Simulation summary

Ag2S2Se2SnSr(10-1) slab (#5), top layer SeS, then Ag, from the bulk band edges by r2SCAN+rVV10 -> ionization potential (IP) 4.92 eV
α-quartz silica, N(i) by r2SCAN with HSE06 band edges (remark: further charges may be stable) -> no. of unpaired e⁻ (charge +3) 0.00, no. of unpaired e⁻ (charge +2) 1, no. of unpaired e⁻ (charge +1) 0.00, no. of unpaired e⁻ (charge 0) 1, no. of unpaired e⁻ (charge -1) 0.00, no. of unpaired e⁻ (charge -3) 0.00
CrB-type calcium monosilicide(110) slab (#63), top layer Ca, then Si by r2SCAN -> mean tensile surface stress (τ_11 + τ_22)/2 0.9 N/m
m-hafnium oxide, Cr(i) by r2SCAN with HSE06 band edges -> ε(1−/2−) − E_v 5.42 eV, E_c − ε(1−/2−) 0.27 eV
stannite Cu2ZnGeS4 (I-42m), Cu vacancy by DD-RSH-CAM -> ε(0/1−) − E_v 0.57 eV, E_c − ε(0/1−) 1.57 eV
monobasic lead sulfate(110) slab (#12), top layer Pb, then O, from the bulk band edges by r2SCAN -> EA 2.10 eV
barium superoxide(010) slab (#14), top layer O, then O and Ba by r2SCAN -> site-projected magnetic moment of the outermost O atoms 0.49 Bohr magnetons
MnO6ReSr2 double perovskite(10-1) slab, top layer O, then O and O by r2SCAN -> mean tensile surface stress (τ_11 + τ_22)/2 1.3 N/m
chalcopyrite silver gallium sulfide(102) slab (#122), top layer S, then Ag2Ga2S2, from the bulk band edges by HSE06 -> EA 4.28 eV
La3Au3Bi4 (I-43d), self-trapped electron by r2SCAN+rVV10 (remark: no self-trapped carrier was found) -> trapping energy E_trap 0.00 eV
VW3(100) slab (#225), top layer a half-occupied layer of VW, then 2 W by r2SCAN -> surface energy σ 4.13 J/m²
Cd4HgO5 (#87) by r2SCAN -> enthalpy of formation -1.05 eV/atom